## perovskite BaTiO3 with 1 Sr for Ba and 1 Zr for Ti in 8 formula units, one quasi-random cell, stress-free, space group R3m, pseudocubic axes a ≤ b ≤ c
DFT (LDA) results
remark: the same calculation in r2SCAN+rVV10 missed its lab check; the cell is polar, so this may be a frozen ferroelectric's response
a-axis soft-mode frequency: 151 cm⁻¹
soft-mode frequency ω_s in the b direction: 151 cm⁻¹
soft-mode frequency (E ∥ c): 151 cm⁻¹
soft-mode fraction of the ionic dielectric constant along a: 0.23
proportion of the ionic dielectric response along b arising from the soft phonon: 0.23
relative contribution of the soft mode to the lattice dielectric constant along c: 0.23

## superlattice of alternating (110) layers of perovskite SrTiO3 and SrZrO3, cation planes per layer: 3 and 1, stress: zero, space group: P21, axes: pseudocubic with a ≤ b
DFT (LDA) results
remark: the same calculation in r2SCAN+rVV10 missed its lab check; the cell is polar, so this may be a frozen ferroelectric's response; omits the quantum motion that keeps real SrTiO3 non-polar
a-axis soft-mode frequency: 87 cm⁻¹
soft-mode frequency ω_s in the b direction: 131 cm⁻¹
soft-mode frequency (E ∥ c): 138 cm⁻¹
soft-mode fraction of the ionic dielectric constant along a: 0.13
proportion of the ionic dielectric response along b arising from the soft phonon: 0.15
relative contribution of the soft mode to the lattice dielectric constant along c: 0.20

## perovskite BaZrO3 with 2 Sn for Zr in 8 formula units, one quasi-random cell, stress-free, space group P4/mmm, pseudocubic axes a ≤ b ≤ c
r2SCAN+rVV10 results
remark: this method missed its lab check; its symmetry isn't settled
a-axis soft-mode frequency: 118 cm⁻¹
soft-mode frequency ω_s in the b direction: 118 cm⁻¹
soft-mode frequency (E ∥ c): 118 cm⁻¹
soft-mode fraction of the ionic dielectric constant along a: 0.42
proportion of the ionic dielectric response along b arising from the soft phonon: 0.42
relative contribution of the soft mode to the lattice dielectric constant along c: 0.46

## perovskite SrZrO3 with 2 Sc for Zr and 1 O vacancy in 8 formula units, lowest arrangement found, stress-free, space group Pm, pseudocubic axes a ≤ b ≤ c
DFT-PBEsol results
remark: the same calculation in r2SCAN+rVV10 missed its lab check; the cell is polar, so this may be a frozen ferroelectric's response
a-axis soft-mode frequency: 112 cm⁻¹
soft-mode frequency ω_s in the b direction: 203 cm⁻¹
soft-mode frequency (E ∥ c): 138 cm⁻¹
soft-mode fraction of the ionic dielectric constant along a: 0.11
proportion of the ionic dielectric response along b arising from the soft phonon: 0.14
relative contribution of the soft mode to the lattice dielectric constant along c: 0.10